| crystal | symmetry | system | theory | remark | result | measured |
|---|---|---|---|---|---|---|
| a-In-Ga-Sn-O (In:Ga:Sn = 4:1:1) containing an H_i defect | - | realization no. 3 of the 155-atom cell, electron chemical potential at the CBM, atomic reference ½H₂ | hybrid DFT (HSE06) | a learned potential made the glass; the activation energy is too high, to judge by measurements on In-Ga-Zn oxides; the highest saddle's energy is only estimated | sum of the lowest formation energy and the long-range migration barrier, charge +1 -0.21 eV | - |
| CoSi₂(110) surface reaction SiH₃N(C(CH₃)(NCH(CH₃)₂))(CH(CH₃)₂) → SiH₂N(C(CH₃)(NCH(CH₃)₂))(CH(CH₃)₂) + H (Co/Si termination, all species adsorbed) | - | - | optB88-vdW//rev-vdW-DF2 | not checked against measurements; a lower, chelated state may have been missed | ΔE_r (each adsorbed species calculated separately) -1.30 eV | - |
| F-terminated Si(100)-(2×1) (one F per dimer atom) | - | one impact of a neutral 25 eV F atom, normal incidence, impact parameter 1.31 Å to Si (2.5 Å below the top) and 0.63 Å to another Si (3.9 Å below the top), slab at 0 K, at the instant of peak force on the projectile | r²SCAN molecular dynamics | the slab is thin for this impact; one trajectory, not a mean | depth of the incident particle beneath the highest host atom (negative when above) 2.94 Å | - |
| Si-O bond breaking by H2O in the water-solvated Si(OSiH₃)F₂-OSiH₃ cluster model of SiO₂ | - | microsolvated by 4 additional waters, in pure water, associative channel | PBE0-D3(BJ)/SMD//B3LYP-D4 | this method missed its lab check | Gibbs free energy of association of the separated reactants into the reactant complex at 25 °C 30.1 kJ mol⁻¹; Gibbs free energy change at 25 °C from the separated reactants to transition state 1 (Si-O bond-forming step) 50.3 kJ mol⁻¹; Gibbs free energy at 25 °C of adduct intermediate Int1 referenced to the infinitely separated reactants 32.2 kJ mol⁻¹; Gibbs free energy of the second transition state (H transfer) relative to the separated reactants at 25 °C 34.5 kJ mol⁻¹; Gibbs free energy of the second intermediate (adduct) relative to the separated reactants at 25 °C 28.8 kJ mol⁻¹; Gibbs free energy of TS3 (2 H transfers) relative to the separated reactants at 25 °C 44.5 kJ mol⁻¹ | - |
| zinc-blende GaAs | F-43m | Rh on Ga's site, net spin 0 μB at charge +2 and 1 μB at charge +1 | hybrid DFT (HSE06) | one charge would lose its carrier to a band; such barriers missed their lab check, and real ones can be far lower | non-radiative electron-capture barrier by Marcus theory, starting from charge state +2 2.35 eV; classical barrier to hole trapping by the defect in charge state +1, from configuration-coordinate curves 0.04 eV; Marcus barrier for valence-band hole capture by the +1 charge state 0.04 eV | - |
| bare TiSi₂ (001) substrate (C54 phase) | - | surface Si atom (bonded to 3 Si and 4 Ti, and to C of the adsorbate; level with the adsorbate-free surface's top heavy atom) beside intact adsorbed HCHO, surface coverage 0.64 nm⁻² | r²SCAN ΔSCF on r²SCAN+rVV10 geometries | its lab check passed, but had no case like this; the thin slab distorts; the surface is metastable, as it has a lower form | Si 2p3/2 core-level binding energy relative to E_F (calibrated against one experimental peak) 99.29 eV; binding energy offset of the silicon 2p3/2 photoemission peak from the substrate's own peak 0.32 eV; Si 2p3/2 BE shift from the substrate line (initial-state part only) 0.28 eV; final-state term of ΔE_B(Si 2p3/2) relative to the substrate peak 0.04 eV | - |
| amorphous In-Ga mixed oxide with a molar In-to-Ga ratio of 1:2 | - | O atom (bonded to 1 In and 2 Ga; 3.13 Å from the defect) at interstitial H (charge -1; as a hydroxyl; nearest metals Ga at 2.5 Å, Ga at 2.6 Å, In at 2.6 Å, Ga at 2.8 Å and In at 2.8 Å) | DFT (r2SCAN) | such values missed their lab check; a learned potential made the glass; metals trap two of the electrons, and in HSE06 such forms are almost never as stable as charge +1; includes a lasting rearrangement of the glass | C_Q(¹⁷O) 4.58 MHz; EFG asymmetry parameter η 0.48 | - |
| reaction Mo((CH3)3CN)2(N(CH3)2)* → Mo((CH3)3CN)(N(CH3)2)* + (CH3)3CN* on Mo/Si-terminated tetragonal MoSi2(110) | - | - | optB88-vdW//rev-vdW-DF2 | the same calculation in rev-vdW-DF2 missed its lab check; the saddle has no imaginary mode on a rigid slab | energy barrier for the surface reaction from the adsorbed initial state 0.72 eV | - |
| oxygen in-diffusion at Ir(100) | - | 1.7 × 10¹⁴ O atoms/cm², migration from the most favorable site no deeper than 2.15 Å to the most favorable one 2.15–4.3 Å deep | rev-vdW-DF2 | not checked against measurements; the real surface reconstructs, unlike this one; the saddle leads to a state with a displaced host atom; not the effective barrier, as the route passes a lower minimum that would trap the atom | saddle-point energy relative to the initial site, ZPE not included 1.91 eV | - |
| gas-phase ligand exchange between SiH₂I₂ and SiCl(CH₃)₃ to form SiHClI₂ and SiH(CH₃)₃ | - | - | ωB97X-D3(BJ) | - | Si-Cl distance (new bond, first product) 2.03 Å; MBO of the newly formed Si–Cl bond in product 1 1.21; Hirshfeld charge q(Si) in the first product 0.25 e; newly formed Si–H bond distance in product 2 1.49 Å; BO_Mayer(Si–H) of the new bond in product 2 0.94; Si Hirshfeld charge (product 2) 0.36 e | - |
| V_O with added S near the a-SiO₂/a-InGaZnO₄ interface | - | distance from interface 1 into the amorphous InGaZnO₄: 3.3 Å | hybrid DFT (HSE06) | one site in one model; the passivant doesn't stay bonded at the defect | net spin magnetic moment in charge state +5 1 μB; d_min of the S atom (bond to O, q = +5) 1.515 Å; partial charge of the sulfur atom from intrinsic atomic orbitals, charge state +5 1.29 e; maximum Hirshfeld spin moment on a single atom (S), charge state +5 0.57 μB | - |
| dissociation of adsorbed N₂H₄ to adsorbed NH₂NH and H on Rh(211) with 1.7 preadsorbed acetylacetonate ligands per nm² | - | 1.78 nm² cell, acac: acetylacetonate | r²SCAN+rVV10//rev-vdW-DF2 | the same calculation in rev-vdW-DF2 missed its lab check on clean surfaces' barriers; the slab's lower magnetic state isn't used | energy barrier for the surface reaction from the adsorbed initial state 0.91 eV; reverse reaction barrier with respect to separately adsorbed products 1.12 eV | - |
| β-Ga2O3 | C2/m | Mg on Ga's site next to Zn on Ga's site, charge -1, spin 1/2, on the Ga site with 4 O at a mean 1.84 Å and the Ga site with 6 O at a mean 2.00 Å, about C1 symmetry, nucleus: Ga with 4 O at 1.83 to 1.87 Å, 3.36 Å from the atom with the most spin | hybrid DFT (HSE06) | - | ⁶⁹Ga quadrupolar coupling constant C_Q -17.8 MHz; EFG asymmetry parameter η 0.68; atomic spin population (Voronoi partitioning) -0.002 electrons; net s-electron spin within the atom's projector augmented-wave sphere -0.001 electrons; local p-channel spin population (PAW-sphere projection) -0.002 electrons; N_d↑ − N_d↓ in the atom's PAW sphere 0.001 electrons | - |
| decomposition of Al(CH₃)₃* to Al(CH₃)₂* + CH₃* on CH₂CHCH₂-covered Al/Co-terminated CoAl(110) at 3.3 CH₂CHCH₂/nm² | - | surface cell area 0.91 nm² | rev-vdW-DF2 | this method missed its lab check on clean surfaces' barriers; only an estimate, as no saddle converged; DFT didn't follow the whole path | energy barrier for the surface reaction from the adsorbed initial state 0.51 eV; reverse reaction barrier with respect to separately adsorbed products 1.44 eV; transition-state energy referenced to the vapour-phase reactant -0.43 eV | - |
| amorphous In-Ga-Zn oxide (In:Ga:Zn = 1:1:4) | - | O atom (bonded to 2 In and 2 Zn; 3.18 Å from the defect) at an O vacancy with one H 3.8 Å away (charge -1; as H on metal; the missing O was bonded to 1 In, 1 Ga and 2 Zn; the metals nearest to the vacant site are Zn at 1.6 Å, In at 1.6 Å, Zn at 2.1 Å, Zn at 2.4 Å and Ga at 2.9 Å) | DFT (r2SCAN) | not checked against measurements; a learned potential made the glass; it may ionize in a larger cell; metals trap two of the electrons, and in HSE06 such forms are almost never as stable as charge +1; without the cell's charged background, about 0.2 eV higher per unit of positive charge; with the core hole its sign may differ | initial-state O 1s binding energy relative to the average for oxygen in the defect-free film -0.05 eV; O 1s binding energy shift in the initial-state approximation, relative to the same atom without the defect -0.01 eV | - |
| wurtzite AlN with Sr on 12.5% of the cation sites and Sn on 12.5% of the cation sites | - | stress-free, one quasi-random Al36Sr6Sn6N48 cell, lowest unconstrained path found for polarization reversal in 48 formula units | r²SCAN+rVV10 | - | V_TS per cation 24.44 Å^3; lattice parameter ratio c/a of the transition-state structure 1.626; computed band gap (at the transition state) 1.26 eV | - |
| C on Si's site near the interface of Al2O3 on 4H-SiC(0001) | - | 0.6 Å into the 4H-SiC from interface 2, the C face, (000-1), of 4H-SiC against Al2O3, at a site bonded to 4 C | HISS | one site in one model; includes a wider rearrangement of the stack; not converged with the cell's size; the same calculation in HSE06 missed its lab check | effective correlation energy U for defect charge q = -1 1.12 eV | - |
| aqueous-phase scission of the aluminum–nitrogen bond in Al(OH)₂(H₂O)-NH₂ (a molecular model for AlN) by HBr | - | extra explicit H2O: 3, etchant: 1 mol/L, preassociated, pathway: metal binds incoming ligand first | PBE0-D3(BJ)/SMD//B3LYP-D4 | this method missed its lab check; the change with temperature is unreliable; the metal has fewer neighbors than in many solids, so may react far more easily than its film; the metal may hold too few waters; ωB97M-V's barriers on metals are below measured ones | log10 of the per-bond transition state theory rate in s⁻¹ at 80 °C with 1 M preformed etchant complex 4.7 | - |
| clean TiN(100) | - | C atom (in CH3; bonded to 3 H, and to Ti of the surface; one of 2 alike) of the adsorbed product of the step AlMe2* → AlMe* + Me* (earlier: AlMe3 monomer dissociates at its bond to Me), surface coverage 0.86 nm⁻² | PBEsol ΔSCF on r²SCAN+rVV10 geometries | not checked against measurements; the program warned about the relaxation's electronic state; the product may have lower forms | vacuum-referenced C 1s BE shift (adsorbate-free substrate's work function added) from the vapor-phase AlMe3 value for C with bonds to 3 H and Al -3.77 eV | - |
| α-cristobalite SiO₂(101) with 4.9 NH₂ per nm² | - | etch step (*O)2SiF2 + H2O(g) → (*O)SiF2(OH) + *OH (H2O breaking the Si-O back bond; once the site has reacted with 1 HF), 1.63 nm² surface cell | r²SCAN+rVV10 | the surface is metastable, as it has a lower form | equilibrium length of the product's new Si-O bond 1.61 Å; equilibrium length of the product's new O-H bond 0.97 Å | - |
| monoclinic HfO₂ | - | C at the O position next to Ta at the Hf position (C_O–Ta_Hf), defect charge -1, O site with CN = 4, host d(O–Hf) = 2.14–2.25 Å | DFT (r2SCAN) | - | QTAIM charge of a single Hf atom 3.0 Å away from the defect centre 2.56 e; mean Bader charge on 2 O atoms at 3.2 Å from the defect centre -1.29 e; QTAIM charge of a single O atom 3.3 Å away from the defect centre -1.30 e; mean Bader charge on 2 O atoms at 3.4 Å from the defect centre -1.29 e; QTAIM charge of a single O atom 3.5 Å away from the defect centre -1.35 e; QTAIM charge of a single O atom 3.7 Å away from the defect centre -1.35 e | - |
| Co | Fm-3m | (553) surface, unreconstructed, vicinal to (111) | DFT (PBEsol) | not checked against measurements | vacuum work function 4.82 eV | Co (fcc, Fm-3m): work function = 5 eV |
| O-vacancy defect near the Hf₀.₅Zr₀.₅O₂(100) (orthorhombic)/Al₂O₃ (amorphous) interface | - | 5.9 Å into the orthorhombic Hf0.5Zr0.5O2 from interface 1, at a site bonded to 1 Hf + 2 Zr, Fermi level at the VBM of orthorhombic Hf0.5Zr0.5O2, against O2 molecules | hybrid DFT (HSE06) | one site in one model; the defect moves or rebonds away from this site; not checked against measurements | formation energy of the defect with charge q = +2 -2.61 eV | - |
| tetragonal ordered AlSb₀.₅As₀.₅ | P4̄m2 | Se at the Sb position (Se_Sb), ordered phase of the alloy, optimal growth conditions for incorporation, chemical potentials of -1.65 eV (Se) and -0.48 eV (Sb) relative to their elemental references | r²SCAN+rVV10 with HSE06 band edges + a hydrogenic model with r²SCAN's band mass | not checked against measurements | defect formation energy of the 0 charge state for E_F at the valence band edge 0.74 eV | - |